Within DFT-r2SCAN, SnTl2F6 (P-3m1, no. 164) is found to have a volume of 16.9 Å³/atom.

PbSbF9 (C2/c) was studied in G0W0 from r2SCAN, where its calculated band gap by G0W0 equals 3.89 eV.

Within DFT-r2SCAN, Sc2Pt2O7 (Fd-3m, no. 227) is found to have a net moment of 0.00 μB/atom.

TlZr2BBr2 (P-3m1) was studied in DFT-r2SCAN, where its density equals 6.62 g/cm³, its cohesive energy equals 4.79 eV/atom and its states at Fermi level equals 0.373 per eV per atom.